| Compound | System | Functional | Remark | Infrared intensity per cell for polarization perpendicular to the surface [km/mol] |
|---|---|---|---|---|
| Si(111) surface with all other sites capped by H | band of the bend of SiH bonded to three Si (2 modes per cell) at the reacting site after the step SiH4(g) → SiH3* + H* (at two neighbouring top atoms (bare Si and bare Si)), 1.2 nm² per periodic cell | rev-vdW-DF2 | not checked against measurements; the product may have lower forms | 0.1 |
| alpha-cristobalite SiO2 (101) surface carrying 4.9 × 10¹⁴ NH2/cm² | band of the C-H stretch of CH3 bonded to N (mixed with the antisymmetric C-H stretch of CH3 bonded to C; the higher in wavenumber of 2 such; 2 modes per cell) at the reacting site after the step N-H* + Hf(NEtMe)4 → N-Hf(NEtMe)3* + HNEtMe, 1.6 nm² per periodic cell | PBEsol | not checked against measurements; one of several forms of this termination; the product may have lower forms | 0.2 |
| β-Si3N4(0001) with NH2 and NH coverages of 6.0 and 6.0 nm⁻² | band of the Si-N stretch of NH2 bonded to Si (mixed with the motion of the slab's own bonds; one mode per cell) at the reacting site before the step N-H* + SiMe3Cl → N-SiMe2Cl* + CH4, 1.5 nm² per periodic cell | PBEsol | not checked against measurements | 9.3 |